{"formula": "SrMg4Si2", "sg": "P42/mnm", "xc": "r2SCAN", "volume [Å³ per atom]": 22.6}